Calculated properties

| Crystal | Space group | Theory | Remark | Result |
|---|---|---|---|---|
| C13H9BF2N2O | Cc | r2SCAN+rVV10 | - | elastic modulus c<sub>44</sub> 5.9 GPa; elastic modulus c<sub>55</sub> 10.0 GPa; elastic modulus c<sub>66</sub> 8.3 GPa; elastic modulus c<sub>15</sub> 7.7 GPa; elastic modulus c<sub>25</sub> 0.8 GPa; elastic modulus c<sub>35</sub> 5.5 GPa |
| BaFeP<sub>2</sub>O<sub>7</sub> | P2<sub>1</sub>/c | r2SCAN+U | - | elastic modulus c<sub>44</sub> 34.2 GPa; elastic modulus c<sub>55</sub> 38.2 GPa; elastic modulus c<sub>66</sub> 45.7 GPa; elastic modulus c<sub>15</sub> 13.1 GPa; elastic modulus c<sub>25</sub> 10.1 GPa; elastic modulus c<sub>35</sub> -0.9 GPa |
| anti-Ruddlesden-Popper Ca<sub>4</sub>Sb<sub>2</sub>O | I4/mmm | r2SCAN+rVV10 | - | elastic modulus c<sub>11</sub> 115 GPa; elastic modulus c<sub>12</sub> 26.4 GPa; elastic modulus c<sub>13</sub> 29.0 GPa; elastic modulus c<sub>33</sub> 99.4 GPa; elastic modulus c<sub>44</sub> 32.0 GPa; elastic modulus c<sub>66</sub> 46.6 GPa |
| Ba<sub>2</sub>Zn<sub>4</sub>Ga | P2<sub>1</sub>/m | r²SCAN | - | elastic modulus c<sub>44</sub> 15.8 GPa; elastic modulus c<sub>55</sub> 10.8 GPa; elastic modulus c<sub>66</sub> 8.9 GPa; elastic modulus c<sub>15</sub> -6.2 GPa; elastic modulus c<sub>25</sub> -8.8 GPa; elastic modulus c<sub>35</sub> 5.3 GPa |
| YMg<sub>11</sub>Pd | C2/m | r²SCAN | - | elastic modulus c<sub>11</sub> 90.6 GPa; elastic modulus c<sub>12</sub> 25.0 GPa; elastic modulus c<sub>13</sub> 22.2 GPa; elastic modulus c<sub>22</sub> 76.5 GPa; elastic modulus c<sub>23</sub> 40.4 GPa; elastic modulus c<sub>33</sub> 81.2 GPa |
| crocoite (PbCrO<sub>4</sub>) | - | r²SCAN | - | elastic modulus c<sub>44</sub> 26.9 GPa; elastic modulus c<sub>55</sub> 14.3 GPa; elastic modulus c<sub>66</sub> 17.5 GPa; elastic modulus c<sub>15</sub> 2.3 GPa; elastic modulus c<sub>25</sub> -6.9 GPa; elastic modulus c<sub>35</sub> -2.4 GPa |
| Y<sub>6</sub>C<sub>3</sub>Te | P2<sub>1</sub>/m | r²SCAN | - | elastic modulus c<sub>11</sub> 134 GPa; elastic modulus c<sub>12</sub> 44.5 GPa; elastic modulus c<sub>13</sub> 44.0 GPa; elastic modulus c<sub>22</sub> 170 GPa; elastic modulus c<sub>23</sub> 42.6 GPa; elastic modulus c<sub>33</sub> 121 GPa |
| AgSn2Bi | Cmcm | r2SCAN+rVV10 | - | elastic modulus c<sub>44</sub> 0.0 GPa; elastic modulus c<sub>55</sub> 32.1 GPa; elastic modulus c<sub>66</sub> 6.6 GPa |
| Fe<sub>4</sub>Ga | I4/m | r²SCAN | elastically unstable | elastic modulus c<sub>16</sub> -73.8 GPa |
| HgAu2F8 | P4/mcc | r²SCAN | - | elastic modulus c<sub>11</sub> 38.6 GPa; elastic modulus c<sub>12</sub> 7.0 GPa; elastic modulus c<sub>13</sub> 19.8 GPa; elastic modulus c<sub>33</sub> 60.2 GPa; elastic modulus c<sub>44</sub> 18.5 GPa; elastic modulus c<sub>66</sub> 15.0 GPa |
| Ba<sub>3</sub>Er<sub>2</sub>Cu<sub>2</sub>PtO<sub>10</sub> | C2/m | r²SCAN | - | elastic modulus c<sub>11</sub> 245 GPa; elastic modulus c<sub>12</sub> 79.7 GPa; elastic modulus c<sub>13</sub> 90.4 GPa; elastic modulus c<sub>22</sub> 226 GPa; elastic modulus c<sub>23</sub> 64.6 GPa; elastic modulus c<sub>33</sub> 164 GPa |
| BaPdPtAl5 | Imm2 | r²SCAN | - | elastic modulus c<sub>44</sub> 42.6 GPa; elastic modulus c<sub>55</sub> 47.7 GPa; elastic modulus c<sub>66</sub> 67.7 GPa |
| ScMnCoB<sub>2</sub> | I-4m2 | r²SCAN | - | elastic modulus c<sub>11</sub> 270 GPa; elastic modulus c<sub>12</sub> 217 GPa; elastic modulus c<sub>13</sub> 95.6 GPa; elastic modulus c<sub>33</sub> 303 GPa; elastic modulus c<sub>44</sub> 149 GPa; elastic modulus c<sub>66</sub> 187 GPa |
| Y4Sb2AsS | P2/m | r2SCAN+rVV10 | - | elastic modulus c<sub>44</sub> 66.8 GPa; elastic modulus c<sub>55</sub> 66.8 GPa; elastic modulus c<sub>66</sub> 48.9 GPa; elastic modulus c<sub>15</sub> -20.1 GPa; elastic modulus c<sub>25</sub> 19.2 GPa; elastic modulus c<sub>35</sub> -0.3 GPa |
| BaAlSi<sub>5</sub>O<sub>2</sub>N<sub>7</sub> | P1 | r²SCAN | - | elastic modulus c<sub>11</sub> 334 GPa; elastic modulus c<sub>12</sub> 75.8 GPa; elastic modulus c<sub>13</sub> 71.7 GPa; elastic modulus c<sub>22</sub> 306 GPa; elastic modulus c<sub>23</sub> 131 GPa; elastic modulus c<sub>33</sub> 298 GPa |
| SrVMoO6 | P1 | r2SCAN+U | - | elastic modulus c<sub>45</sub> 1.3 GPa; elastic modulus c<sub>46</sub> 19.6 GPa; elastic modulus c<sub>56</sub> -3.3 GPa |
| Mg<sub>2</sub>Ni<sub>3</sub>Sn<sub>2</sub> | R3m | r²SCAN | - | elastic modulus c<sub>11</sub> 179 GPa; elastic modulus c<sub>12</sub> 88.5 GPa; elastic modulus c<sub>13</sub> 57.1 GPa; elastic modulus c<sub>33</sub> 191 GPa; elastic modulus c<sub>44</sub> 48.8 GPa; elastic modulus c<sub>14</sub> -18.0 GPa |
| Hf3CS3 | P21/m | r²SCAN | - | elastic modulus c<sub>46</sub> -4.1 GPa |
| LiNi<sub>2</sub>Sn | Fm-3m | r²SCAN | - | elastic modulus c<sub>11</sub> 130 GPa; elastic modulus c<sub>12</sub> 120 GPa; elastic modulus c<sub>44</sub> 78.2 GPa |
| Hf7TiO16 | P1 | r²SCAN | - | elastic modulus c<sub>11</sub> 351 GPa; elastic modulus c<sub>12</sub> 157 GPa; elastic modulus c<sub>13</sub> 86.9 GPa; elastic modulus c<sub>22</sub> 317 GPa; elastic modulus c<sub>23</sub> 56.6 GPa; elastic modulus c<sub>33</sub> 269 GPa |
| AgInHfS<sub>4</sub> | Imma | r²SCAN | - | elastic modulus c<sub>44</sub> 30.2 GPa; elastic modulus c<sub>55</sub> 30.8 GPa; elastic modulus c<sub>66</sub> 11.4 GPa |
| V<sub>5</sub>GaC<sub>2</sub> | Immm | r²SCAN | - | elastic modulus c<sub>11</sub> 380 GPa; elastic modulus c<sub>12</sub> 146 GPa; elastic modulus c<sub>13</sub> 134 GPa; elastic modulus c<sub>22</sub> 433 GPa; elastic modulus c<sub>23</sub> 144 GPa; elastic modulus c<sub>33</sub> 417 GPa |
| Ba2Ag4InSn3 | P-4m2 | r²SCAN | - | elastic modulus c<sub>11</sub> 88.0 GPa; elastic modulus c<sub>12</sub> 23.0 GPa; elastic modulus c<sub>13</sub> 44.8 GPa; elastic modulus c<sub>33</sub> 78.0 GPa; elastic modulus c<sub>44</sub> 21.5 GPa; elastic modulus c<sub>66</sub> 18.5 GPa |
| C12H12CdO6 | C2221 | r2SCAN+rVV10 | - | elastic modulus c<sub>11</sub> 24.3 GPa; elastic modulus c<sub>12</sub> 16.6 GPa; elastic modulus c<sub>13</sub> 12.5 GPa; elastic modulus c<sub>22</sub> 54.5 GPa; elastic modulus c<sub>23</sub> 13.7 GPa; elastic modulus c<sub>33</sub> 16.1 GPa |
| Sc2TiZnC | P4/mmm | r²SCAN | - | elastic modulus c<sub>11</sub> 247 GPa; elastic modulus c<sub>12</sub> 29.4 GPa; elastic modulus c<sub>13</sub> 54.7 GPa; elastic modulus c<sub>33</sub> 273 GPa; elastic modulus c<sub>44</sub> 88.6 GPa; elastic modulus c<sub>66</sub> 76.3 GPa |
| CoNi<sub>3</sub>P<sub>2</sub> | Ibam | r²SCAN | - | elastic modulus c<sub>44</sub> 30.6 GPa; elastic modulus c<sub>55</sub> 62.7 GPa; elastic modulus c<sub>66</sub> 32.2 GPa |
| Rb5OIBr2 | Immm, no. 71 | r2SCAN+rVV10 | - | elastic modulus c<sub>11</sub> 34.6 GPa; elastic modulus c<sub>12</sub> 6.6 GPa; elastic modulus c<sub>13</sub> 7.3 GPa; elastic modulus c<sub>22</sub> 21.4 GPa; elastic modulus c<sub>23</sub> 11.6 GPa; elastic modulus c<sub>33</sub> 35.4 GPa |
| In3AsS2 | Immm | r²SCAN | - | elastic modulus c<sub>44</sub> 29.1 GPa; elastic modulus c<sub>55</sub> 36.3 GPa; elastic modulus c<sub>66</sub> 26.9 GPa |
| Pd<sub>2</sub>InGa<sub>2</sub> | P-3m1 | r²SCAN | - | elastic modulus c<sub>11</sub> 148 GPa; elastic modulus c<sub>12</sub> 70.5 GPa; elastic modulus c<sub>13</sub> 79.7 GPa; elastic modulus c<sub>33</sub> 233 GPa; elastic modulus c<sub>44</sub> 22.7 GPa; elastic modulus c<sub>14</sub> 0.1 GPa |
| Zn2Fe3VO8 | C2/m | r2SCAN+U | - | elastic modulus c<sub>44</sub> 65.9 GPa; elastic modulus c<sub>55</sub> 69.0 GPa; elastic modulus c<sub>66</sub> 70.6 GPa; elastic modulus c<sub>15</sub> -18.5 GPa; elastic modulus c<sub>25</sub> 22.4 GPa; elastic modulus c<sub>35</sub> -5.0 GPa |
| C<sub>15</sub>H<sub>9</sub>BF<sub>2</sub>O<sub>3</sub> | P-1 | r2SCAN+rVV10 | - | elastic modulus c<sub>24</sub> -2.1 GPa; elastic modulus c<sub>25</sub> -2.5 GPa; elastic modulus c<sub>26</sub> 6.7 GPa; elastic modulus c<sub>34</sub> -0.6 GPa; elastic modulus c<sub>35</sub> -7.3 GPa; elastic modulus c<sub>36</sub> -0.9 GPa |
| HfZrS6 | Pm | r2SCAN+rVV10 | - | elastic modulus c<sub>46</sub> 0.8 GPa |